DFT results

At the HSE06+D3 level, an atomically thin sheet of Sb₂SeTe₂ (P2/m) (2 layers) shows an ionization potential (IP) of 5.17 eV.

At the r2SCAN+D3(BJ)-ATM level, the Cd₃MgS₂Se₂(112̄0) surface (R3m) (4.2 Å film) shows an ionization potential (IP) of 6.25 eV.

At the r2SCAN+D4 level, the (010) surface of RaMg2S3 (Immm) (13.0 Å film) shows an ionization potential (IP) of 4.91 eV.

At the HSE06 level, an atomically thin sheet of In₂SSe₂ shows an ionization potential (IP) of 6.76 eV.

At the HSE06 level, the PbMgSe₂(100) surface (C2/m) (10.1 Å film) shows an ionization potential (IP) of 4.23 eV.

According to HSE06, the MnCuSrTe₃(010) surface (P2₁/m) (4.1 Å film) has an ionization potential (IP) of 5.46 eV.

At the HSE06 level, the Na₆AsBi(112̄0) surface (P6̄m2) (13.1 Å film) shows an ionization potential (IP) of 3.74 eV.

According to LDA, the ordered Cd₀.₈Zn₀.₂Te(100) surface (I4̄) (5.1 Å film) has an ionization potential (IP) of 5.37 eV.

According to SOGGA, the (101̄0) surface plane of SrNiO₃ (strontium nickelate) (P6₃mc) (4.6 Å film) has an ionization potential (IP) of 3.66 eV.

According to HLE17, the (11-20) surface of Mg4ZnSe5 (R3m) (8.3 Å film) has an ionization potential (IP) of 7.37 eV.

According to optPBE-vdW, an atomically thin sheet of TeSe₂ (R3̄m) (1 layer) has an ionization potential (IP) of 5.85 eV.

At the r2SCAN+D3(BJ) level, neutral V_S (next to 2 Cu and 2 Zr) in a sheet of ZrCu₂S₃ (36-atom cell) (remark: doubtful) shows an ionization potential (IP) of 5.38 eV.

At the PBEsol level, the Zn₂TlCsSb₂(112̄0) surface (P3̄m1) (6.8 Å film) shows an ionization potential (IP) of 3.50 eV.

At the HSE06 level, the (100) surface plane of Cu₂GeSe₃ (copper germanium selenide) (Cmc2₁) (17.5 Å film) shows an ionization potential (IP) of 5.34 eV.

At the r2SCAN level, the YLi₂O₆I(112̄0) surface (R3̄) (10.3 Å film) shows an ionization potential (IP) of 6.76 eV.

At the HSE06@PBE level, an atomically thin sheet of ordered As₂S₁.₅Te₁.₅ (Cm) (2 layers) (remark: doubtful) shows an ionization potential (IP) of 6.07 eV.